Simulation summary

Compound  Space group  Method  Maximum local magnetic moment [μB]  Saturation magnetisation μ_0M_s [T]
FeNa2Br4  Cmmm  r2SCAN+rVV10  3.58  0.00